DFT results

PET-MAD-S 1.6 (machine-learned potential) predicts that a neutral Ca antisite on the Sr site (CaSr) in tetragonal ordered Sr0.25Ca0.75Mg (P4/mmm, no. 123) (supercell size: 32 atoms, reference: pure elements) has an energy of formation of -0.06 eV.